Q: What does DFT-r2SCAN give for triclinic RhLa2CaS5O (space group P1, no. 1)?
A: The N(E) within ~0.4 eV of E_F is 0.211 states/eV per atom.

Q: What does rVV10 give for the (001) surface plane of monoclinic ZnRh2La2 (space group C2/c, no. 15) (11.5 Å thick) (remark: doubtful: it includes the strain energy of another functional's geometry)?
A: The surface formation energy is 1.45 J/m2.